| Crystal | Space group | Case | Method | Remark | Result |
|---|---|---|---|---|---|
| Cu2GeSSe2 | Imm2, No. 44 | (100) slab, 11.7 Å film | GGA-PBEsol | - | density of states within about 0.2 eV of the Fermi energy 0.433 states/eV per atom |
| CoSn2 | I4/mcm | (100) surface, 6.3 Å film | HSE | - | density of states within about 0.2 eV of the Fermi energy 0.522 states/eV per atom |
| chalcopyrite CuGaTe2 | I-42d, No. 122 | Ge_Te, 1 in 16 | HSE | doubtful: it includes the strain energy of another functional's geometry | ΔE_sub 2.36 eV |
| ordered InTe0.5Se0.5 | P-3m1, No. 164 | 2D sheet, 1 layer | HSE06+D3 | - | cleavage energy 0.18 J/m2 |
| ScHfAg4 | P4/mmm, No. 123 | (110) slab, 9.9 Å film | GGA-PBEsol | - | surface energy per unit area 1.39 J/m2 |
| ZrCo4P2 | P42/mnm, No. 136 | (001) slab, 8.7 Å film | GGA-PBEsol | doubtful | magnetic moment 0.35 μ_B/atom |
| cubic Laves phase PuRh2 | - | Ni_Rh, 1 in 16 | GGA-PBEsol | - | a 7.388 Å; ⟨dNN⟩ (dopant site, 6-fold coordination) 2.544 Å; volume change per atom -0.962 % |
| Pt2S3Se | - | Te substituting for S (site 1 of 3) in a sheet, 8.33% Te | HSE | - | z_max − z_min of the atomic positions 2.814 Å; ⟨dNN⟩ (dopant site, 3-fold coordination) 2.613 Å; ΔA_atom/A_atom 1.561 % |
| Hf2Ti2SnS10 | C2/m, No. 12 | - | r2SCAN+D3(BJ) | - | volume per atom 21.3 Å³/atom |
| La3Pt3InSn2 | Amm2, No. 38 | - | r²SCAN | - | bulk elastic modulus 99 GPa |
| HfNiSi2 | P4/nmm, No. 129 | Ag_Ni, 1 in 8 | GGA-PBEsol | - | ΔE_sub 2.03 eV |
| HfNi2As2 | P-3m1, No. 164 | Co_Ni, 1 in 12 | DFT-LDA | - | density of states within about 0.4 eV of the Fermi energy 0.659 states/eV per atom |